DFT-PBE predicts that a two-dimensional crystal of Bi2Se2Te (+2% biaxial strain in its plane) has a mean NN distance of 2.983 Å, a height difference Δz between the highest and lowest atoms of 7.150 Å, a shortest Te–neighbor distance in the first coordination shell of 3.278 Å and a longest center-to-vertex distance in the Te coordination polyhedron of 3.278 Å.

RPBE gives FeCo2Ni (space group P4/mmm) (-2% uniaxial strain along [100]) a density of states within about 0.2 eV of the Fermi energy of 0.843 states/eV per atom, a DOS spin polarization near E_F of -57.57 % and a largest local magnetic moment (spin contribution) of 2.535 Bohr magnetons.

rigid-ion Morse (force field) predicts that SrCaTiSnO6 (space group P4mm) has an elastic stiffness constant C44 of 98.14 GPa.

B3LYP gives ordered Sn0.5Si0.5O2 (space group F-43m) a calculated smallest valence-to-conduction band gap at the same k-point of 4.803 eV.

DFT-PBEsol gives SrPbAsI (space group Pmm2) (at 2 GPa) a longest center-to-vertex distance in the I coordination polyhedron of 3.126 Å and a relative volume variation of -8.494 %.

DFT-PBE gives KCuPbN2 (space group P-4m2) a ΔH_f of 0.75 eV atom⁻¹.

DFT-PBEsol predicts that TaMn6Al3As3 (space group P-6m2) (-2.4% biaxial strain in the (0001) plane) has a density of states within about 0.4 eV of the Fermi energy of 0.772 states/eV per atom, a DOS spin polarization near E_F of 17.41 %, a largest local magnetic moment (spin contribution) of 1.818 Bohr magnetons, a strain energy E_s of 21.27 meV/atom and a half-trace of the in-plane stress tensor (compression negative) of -10.50 GPa.

DFT-PBE gives antiperovskite Co4N (+2.25% shear strain between [001] and [110]) a net magnetization of 1.27 μB per atom.